formula & symmetry & case & theory & result \\
\hline
SnTiZr$_{2}$Te$_{8}$ & P2/m & freestanding sheet, thickness 1 layer & r2SCAN+D3(BJ) & nearest-neighbor distance averaged over all atoms 2.836 Å; distance between the outermost atomic planes 3.606 Å; a-axis length 6.907 Å; lattice constant b 7.989 Å \\
(10$\bar{1}$0) AlZn$_{2}$AgSc$_{4}$ surface & R$\bar{3}$m & d$_{slab}$ = 4.1 Å & GGA-PBEsol & electron work function 3.53 eV \\